First-principles data

Within RPBE, the Ag impurity in the bcc-Mo Σ3(110) twist GB (one solute per 0.84 nm² of boundary area) (remark: the same calculation in r2SCAN missed its lab check) is found to have an energy change on moving the solute from a substitutional site in bulk Mo to the most stable segregation site of -0.29 eV.